{"formula": "methylated amorphous SiO2 (a model of SiOCH), with 2.8 Si-CH3 and 1.4 OH per nm²", "case": "reaction O-H* + Mo(MeCp)(CO)2(NO) → O-Mo(CO)2(NO)* + MeCpH (Mo(MeCp)(CO)2(NO) = dicarbonyl(methylcyclopentadienyl)(nitrosyl)molybdenum), 1.45 nm² cell, gas at 10 Pa", "xc": "transition-state theory on rev-vdW-DF2//r2SCAN+rVV10", "remark": "not checked against measurements; one patch of a glass that a learned potential made; the slab may have a lower form", "Arrhenius desorption energy E_des of the gaseous product, T = 250 °C [eV]": 0.87, "log10 k in s⁻¹ for the product desorption step at 250 °C": 10.1}
{"formula": "TiN(111) capped by 1 ML O in the next-layer N positions, with one in three O bearing H", "case": "reaction O-H* + MoF6 → O-MoF5* + HF, 0.93 nm² cell, gas at 10 Pa", "xc": "transition-state theory on rev-vdW-DF2//r2SCAN+rVV10", "remark": "this method missed its lab check on sticking probabilities", "log10 of the reverse rate constant in s⁻¹ at 250 °C": 9.5, "base-10 logarithm of the reactive sticking coefficient, 250 °C": -0.7}
{"formula": "cubic aluminum arsenide (AlAs)", "sg": "No. 216", "case": "Cd_Al at the (111) intrinsic stacking fault, charge -1", "xc": "r2SCAN meta-GGA", "net atomic charge of Cd from Bader analysis, site nearest the fault plane [e]": 0.56, "shortest interatomic distance from Cd at the site adjacent to the fault plane (closest site) [Å]": 2.604, "Bader charge on Cd in the bulk-like region far from the fault [e]": 0.54, "shortest interatomic distance to Cd at a site far from the fault [Å]": 2.595}
{"formula": "phosphosilicate glass with one P to eight Si (modelled as Si32P4O74)", "case": "reaction Si-O + HCl → Si-Cl + H-O of one molecule with one Si-O bond, at one 1.63 Å bond picked as typical, with the attacked Si bonded to 4 O, and the leaving O to 2 Si at an angle of 156° to the bond", "xc": "rev-vdW-DF2 on r2SCAN+rVV10 geometries", "remark": "not checked against measurements; the glass is a bond-switching model", "insertion energy of the intact molecule from the gas phase to a site beside the bond in the empty glass [eV]": -0.44}
{"formula": "amorphous In-Ga-Zn oxide (In:Ga:Zn = 2:2:1)", "case": "O atom (bonded to 3 In and 1 Zn; 2.64 Å from the defect) at interstitial H (charge -1; as H on metal; nearest metals In at 1.8 Å, In at 2.0 Å, Ga at 2.8 Å, In at 3.1 Å and Zn at 3.2 Å)", "xc": "LAK on r2SCAN geometries", "remark": "such values missed their lab check; a learned potential made the glass; usually not the lowest form at this charge", "oxygen-17 quadrupolar coupling C_Q [MHz]": 2.27}
{"formula": "amorphous InGaZnO₄", "case": "In atom (bonded to 5 O and 1 H; to 6 O without the defect; 2.06 Å from the defect) (the lower in coupling of 2 such) at an O vacancy holding two H (charge 0; as two H on metals; the missing O was bonded to 3 In and 1 Ga; nearest metals Ga at 1.7 Å, In at 2.1 Å, In at 2.3 Å, In at 2.6 Å and Zn at 3.4 Å)", "xc": "LAK on r2SCAN geometries", "remark": "such values missed their lab check, which had only other elements; a learned potential made the glass", "¹¹⁵In nuclear quadrupole coupling constant (C_Q) [MHz]": 85}
{"formula": "Si(111), with one F on each top Si atom", "case": "etch step (*Si)3Si• + CF4(g) → (*Si)3SiF + CF3(g) (the dangling bond taking F from CF4), 1.15 nm² cell", "xc": "transition-state theory on RPBE//r2SCAN+rVV10", "remark": "r2SCAN+rVV10 missed its lab check on barriers; semilocal DFT tends to lower or remove radicals' barriers", "log10 of the rate in s⁻¹ at which a free site reacts over the barrier with the gas at 1 Torr, 25 °C": -15.7, "log10 of the rate in s⁻¹ at which a free site reacts over the barrier with the gas at 1 Torr, 250 °C": -7.4, "log10 of the rate in s⁻¹ at which a free site reacts over the barrier with the gas at 1 Torr, 600 °C": -2.8}
{"formula": "Cu(100), with half a layer of Cl in fourfold hollows (c(2×2))", "xc": "r2SCAN+rVV10", "E_vac − EF [eV]": 5.4}